{"compound": "substrate-free Hf0.5Zr0.5O2 film with a thickness of 8 cation layers, cut parallel to the (110) plane of the polar Pca21 crystal", "system": "polar c axis, layer-by-layer Hf/Zr ordering, 3 adsorbed NH3 per face per 37 Å² surface unit cell", "method": "LDA on r2SCAN+rVV10 geometries", "remark": "not checked against measurements", "surface energy γ (mean of both faces, relative to the crystal and free NH3 at 0 K) [J m⁻²]": -0.03, "relative energy ΔE taking the bulk m-phase (P21/c) and isolated NH3 at 0 K as zero [meV per cation]": 34.9, "parent-crystal ΔE vs. bulk monoclinic (P21/c) [meV per cation]": 43.9, "average adsorption energy E_ads per NH3 molecule, referenced to the clean slab (negative if favourable) [eV]": -1.390}
{"compound": "SiO2(101) (α-cristobalite, single SiOH: 4.9 nm⁻²)", "system": "Si atom (in C3H7O2Si; bonded to O and 2 C, and to O of the surface) of the adsorbed product of the step O-SiMe2(NMe2)* + HCOOH → O-SiMe2(O2CH)* + HNMe2 (earlier: SiMe2(NMe2)2 binds at O-H and loses NMe2 as HNMe2), surface concentration Γ = 0.61 nm⁻²", "method": "r2SCAN ΔSCF on r2SCAN+rVV10 geometries", "remark": "its lab check passed, but had no case like this; the product may have lower forms", "BE(Si 2p3/2) relative to E_vac of the surface prior to adsorption (single-line experimental calibration) [eV]": 107.89, "ΔBE(Si 2p3/2) vs. the substrate peak [eV]": -0.75, "initial-state Si 2p3/2 chemical shift referenced to the substrate signal [eV]": -0.65, "Si 2p3/2 core-level shift from the substrate line (final-state part only) [eV]": -0.10}